Calculated properties

- SiO2 on Si(001) (model 3), Si atom (bonded to 3 O at 1.63 to 1.65 Å and 1 Si at 2.40 Å; 1.5 Å from the defect's centre; 1.3 Å into the amorphous SiO2 from the interface) at an O vacancy (charge 0; 2.7 Å into the amorphous SiO2 from the interface) in a stack: PBEsol ΔSCF on HSE06 geometries (remark: atoms' shifts narrowly missed their lab check; one small model of the interface; the frozen core made Si's shifts 12% too large in test molecules; includes this model's interface dipole) Si 2p CLS vs. the average BE inside defect-free Si 2.85 eV, Si 2p core-level shift in the initial-state approximation, relative to the average for atoms inside the silicon in the absence of the defect 1.41 eV, screening contribution to the Si 2p binding-energy shift with respect to the average inside the silicon without the defect 1.44 eV